First-principles data

We ran r2SCAN on Hf3CAs (Cmcm) and found that its shear modulus is 104 GPa and its Young's modulus (Y) is 260 GPa.
We ran r2SCAN on ZnAlSbTe (Pmm2) (carriers: holes, per-atom: 0.1) and found that its r2SCAN superconducting transition temperature at a doping of 0.1 holes per atom is 0.2 K, its r2SCAN-based critical temperature for superconductivity in anisotropic theory under p-type doping of 0.1 holes per atom is 0.2 K, its electron-phonon coupling strength calculated with r2SCAN at a hole concentration of 0.1 per atom is 0.35 and its logarithmic average phonon frequency ω_log at 0.1 holes per atom in r2SCAN is 9.8 meV.
When RbTe (P63/mmc) is calculated with r2SCAN+rVV10, the ΔE_f is -0.97 eV per atom.
When Hf4AlP(321) surface (I422) is calculated with r2SCAN, the surface energy γ is 2.29 J/m2.